Formula & Space group & Case & Method & Seebeck coefficient calculated with AMSET at room temperature and an electron concentration of 10¹⁹ cm⁻³ [μV/K] & Peak n-type thermoelectric power factor S²σ at room temperature from AMSET [μW/(cm K²)] & AMSET-calculated best-axis power factor (PF) at room temperature, maximized over electron concentration [μW/(cm K²)] & AMSET n-type PF_best/PF_worst at room temperature and the optimal doping for the best axis & Peak n-type ZT at room temperature with an assumed lattice thermal conductivity \\
\hline
Bi2In4Se9 & P-3c1 & temperature: 300, bands: hse06, carriers: electrons, doping: 19 & AMSET without the carriers' screening of phonons (r2SCAN's bands fitted to HSE06's, without spin-orbit coupling) & -130 & 3.0 & 4.4 & 11.9 & 0.08 \\
rhombohedral CaHgO$_2$ & R-3m & temperature: 300, bands: hse06, carriers: electrons, doping: 19 & AMSET (r2SCAN's bands fitted to HSE06's, with spin-orbit coupling) & -368 & 24.2 & 33.5 & 5.8 & 0.52 \\
AgCdGaTe3 & Cc & temperature: 300, bands: hse06, carriers: electrons, doping: 19 & AMSET (r2SCAN's bands fitted to HSE06's, with spin-orbit coupling) & -75 & 8.1 & 8.8 & 1.2 & 0.20 \\